{"compound": "Cd2Zn4STeSe4", "space_group": "Cm", "method": "revPBE0", "remark": "doubtful: it includes the strain energy of another functional's geometry", "mixing energy relative to Cd2Zn4STe5 and Cd2Zn4SSe5 in the Cm structure [meV atom⁻¹]": 10.87}
{"compound": "Cd2Zn4STe2Se3", "space_group": "Cm", "method": "revPBE0", "remark": "doubtful: it includes the strain energy of another functional's geometry", "mixing energy relative to Cd2Zn4STe5 and Cd2Zn4SSe5 in the Cm structure [meV atom⁻¹]": 4.894}